Calculated properties

| Formula | Space group | System | experimental value | Method | Remark | Result |
|---|---|---|---|---|---|---|
| Ni2TiRe2TeO14 | P-31c | - | - | r2SCAN+U+rVV10 | - | elastic shear modulus 37 GPa; modulus of elasticity 92 GPa |
| Sn3Ge(PO4)4 | P21 | - | - | r2SCAN meta-GGA | - | theoretical E$_{gap}$ 4.05 eV |
| K3 Li1 O32 Pd24 Pr4 | Imm2 | - | - | r2SCAN meta-GGA | - | calculated density 7.87 g/cc; decomposition energy (negative if stable) 3 meV/atom |
| BiScO$_{4}$ | #109 | - | - | r2SCAN meta-GGA | - | net spin moment 0.00 μB per atom |
| BaCu$_{2}$GeSe$_{2}$S$_{2}$ | #152 | - | - | r2SCAN meta-GGA | - | average volume per atom 23.3 Å3/atom |
| low cristobalite (silicon(IV) oxide) | - | - | SiO2 (quartz, P3121): band gap = 9.0 eV (approximate) | DD-r2SCANH | - | theoretical E$_{gap}$ 10.51 eV |
| Pb$_{3}$CdRu$_{4}$O$_{14}$(111) surface | #5 | - | - | r2SCAN meta-GGA | - | specific surface energy 0.92 J/m2 |
| RaCu$_{9}$Al$_{4}$ | #140 | - | - | r2SCAN meta-GGA | - | calculated density 7.13 g/cc; decomposition energy (negative if stable) 31 meV/atom; crystal binding energy relative to isolated atoms 3.82 eV per atom; total DOS at the Fermi energy 0.40 per eV per atom |
| HgZn$_{2}$SiS$_{5}$ | #1 | - | - | r2SCAN+rVV10 | - | average volume per atom 21.0 Å3/atom |
| magnesium tetraboride(210) surface | #62 | - | - | band alignment in G0W0 (on r2SCAN's bands) | about 1.6 eV less on a face of like energy | ionisation energy of the most stable surface (G₀W₀) 4.31 eV; G0W0 electron affinity 3.52 eV |
| Pt3Au | P-3m1 | - | - | r2SCAN meta-GGA | the magnetic order is undecided | maximum local magnetic moment 0.34 μB; magnetisation μ$_{0M}$ 0.13 T; absolute DOS spin polarization at E$_{F}$ 18 %; energy of the lowest non-ferromagnetic order relative to the ferromagnetic state 1 meV per magnetic atom |
| NbOBr3 | P-421m | - | - | r2SCAN+rVV10 | - | calculated density 4.45 g/cc; decomposition energy (negative if stable) -14 meV/atom; crystal binding energy relative to isolated atoms 4.38 eV per atom |
| Ir$_{3}$Cu$_{3}$Ga$_{8}$ | #166 | no spin | - | r2SCAN meta-GGA | - | ΔE$_{f}$ -0.24 eV per atom |
| Co$_{7}$Au$_{9}$O$_{16}$ | #12 | no spin | - | r2SCAN+U | - | theoretical smallest valence-to-conduction band separation at the same k-point 0.43 eV |
| Sn$_{3}$O$_{2}$F$_{2}$ | #11 | - | - | r2SCAN+rVV10 | - | net spin moment 0.00 μB per atom |
| CaZnWO$_{5}$ | #12 | - | - | r2SCAN meta-GGA | - | E$_{ST}$ (electron) 1.07 eV; self-trapped electron level depth 2.41 eV; small electron polaron binding energy on a metal or metalloid site 1.07 eV |
| HfPt8 | I4/mmm | - | - | r2SCAN meta-GGA | - | elastic shear modulus 87 GPa; modulus of elasticity 234 GPa |
| Zr$_{6}$O$_{11}$(102) surface | #25 | - | - | r2SCAN meta-GGA | may be polar | specific surface energy 1.29 J/m2 |
| CsSrRu$_{4}$As$_{4}$(001) surface | #129 | - | - | r2SCAN meta-GGA | - | specific surface energy 0.33 J/m2 |
| NaMg$_{15}$Hf$_{15}$CrB$_{64}$ | #191 | - | - | r2SCAN meta-GGA | the magnetic order is undecided | net spin moment 0.02 μB per atom |
| η-Nb$_{3}$Cr$_{3}$C | - | - | - | r2SCAN meta-GGA | - | net spin moment 0.00 μB per atom |
| Sm(CN$_{2}$)Cl | #11 | - | - | r2SCAN meta-GGA | - | calculated density 5.04 g/cc; decomposition energy (negative if stable) -24 meV/atom |
| TiTcSi(20$\bar{2}$1) surface | #189 | - | - | r2SCAN meta-GGA | - | specific surface energy 2.75 J/m2 |
| Mn$_{3}$Fe$_{2}$Si$_{3}$ | #193 | - | - | r2SCAN meta-GGA | - | ΔE$_{f}$ -0.37 eV per atom |